DFT results

## HfCl4 adsorbed on bare β-Si3N4(10-10), coverage 0.76 per nm², intact
RPA@PBEsol//r2SCAN+rVV10 results
remark: not checked against measurements; partly dissociated, with a bond stretched by over 18%; at best metastable, as a reacted form is lower in r2SCAN+rVV10
adsorbate binding energy E$_{b}$ (more negative = stronger binding): -1.73 eV

## adsorbed NH$_{3}$ on Si/Ti-terminated Ti$_{5}$Si$_{3}$(0001)
RPBE//rev-vdW-DF2 results
remark: the same calculation in rev-vdW-DF2 missed its lab check; the program warned about an electronic state
adsorption energy ΔE$_{ads}$ (exothermic negative): -0.83 eV

## SnF$_{4}$ adsorbed on the α-cristobalite SiO$_{2}$ (101) surface (4.9 single silanols nm⁻²), molecular adsorption, coverage 0.61 nm⁻²
ωB97M-V//r2SCAN+rVV10 results
remark: the same calculation in r2SCAN+rVV10 missed its lab check
adsorbate binding energy E$_{b}$ (more negative = stronger binding): -1.58 eV

## EtOH adsorbed on Si(100)-(2×1), with one OH and one H on each dimer, and every OH on the same side of the row, molecular adsorption, coverage 0.85 nm⁻²
r2SCAN+rVV10 results
remark: not checked against measurements
adsorbate binding energy E$_{b}$ (more negative = stronger binding): -0.81 eV

## SiBr$_{4}$(ads) on surface-fluorinated α-phase Al$_{2}$O$_{3}$(0001) with 15.3 bridging F per 100 Å², molecular adsorption, coverage 0.73 nm⁻²
r2SCAN+rVV10 results
remark: not checked against measurements
adsorbate binding energy E$_{b}$ (more negative = stronger binding): -0.37 eV

## adsorbed Al(CH$_{2}$CHCH$_{2}$)Cl$_{2}$ on Al/Ni-terminated NiAl(110)
optB88-vdW//rev-vdW-DF2 results
remark: the same calculation in rev-vdW-DF2 missed its lab check
adsorption energy ΔE$_{ads}$ (exothermic negative): -1.95 eV
formation energy relative to Al(s), CH$_{4}$(g), HCl(g) and H$_{2}$(g): -0.99 eV

## F atom adsorbed on the Al-terminated RuAl(100) surface
RPBE//rev-vdW-DF2 results
remark: the same calculation in rev-vdW-DF2 missed its lab check
adsorption energy ΔE$_{ads}$ (exothermic negative): -5.56 eV
ΔE$_{form}$ (ref. HF(g) and H$_{2}$(g)): -1.88 eV

## NO adsorbed on TiN(111), with a full layer of NH in the places of the next N, coverage 1.08 per nm², intact
r2SCAN+rVV10 results
remark: not checked against measurements; an idealized termination; a bond of the surface opens
adsorbate binding energy E$_{b}$ (more negative = stronger binding): -0.45 eV

## EtOH adsorbed on fluorinated monoclinic ZrO2(-111), with 18.0 F per nm², molecular adsorption, coverage 0.75 nm⁻²
rev-vdW-DF2//r2SCAN+rVV10 results
remark: not checked against measurements; the surface is metastable, as it has a lower form; a bond of the surface opens
adsorbate binding energy E$_{b}$ (more negative = stronger binding): -1.20 eV

## N$_{2}$O adsorbed on Ru(0001) with a precoverage of 7.9 CO nm⁻², A = 1.02 nm²
RPBE//rev-vdW-DF2 results
remark: the same calculation in rev-vdW-DF2 missed its lab check on clean surfaces
adsorption energy ΔE$_{ads}$ (exothermic negative): 0.69 eV

## AlH$_{2}$Cl adsorbed on the W (110) facet
RPBE//rev-vdW-DF2 results
remark: the same calculation in rev-vdW-DF2 missed its lab check; some starts fell apart, so it may be short-lived
adsorption energy ΔE$_{ads}$ (exothermic negative): -2.89 eV
E$_{form}$ (ref. Al(s), HCl(g), H$_{2}$(g)): -3.10 eV

## atomic H adsorbed on hydroxylated wurtzite ZnO(0001), with 5.6 bridging OH per nm², coverage 0.92 per nm²
r2SCAN+rVV10 results
remark: not checked against measurements; a self-trapped state could be lower; the gap nearly closes, so it's sensitive to the cell and method; the slab has an unscreened polarization field; a bond of the surface opens
adsorbate binding energy E$_{b}$ (more negative = stronger binding): -2.56 eV
adsorption energy referenced to half a gas-phase H$_{2}$ molecule: -0.22 eV